DFT results

At the HSE level, a Si dangling bond (backed by two Si and one O) with added O near the interface of SiO2 on Si0.75Ge0.25(001) strained to Si (0.8 Å from interface 2 on the Si0.75Ge0.25 side) (remark: one site in one model; the passivant also bonds to other atoms; this method missed its lab check) shows an isotropic Si-29 hyperfine coupling of the atom with the most spin (charge state 0) of -148.9 MHz.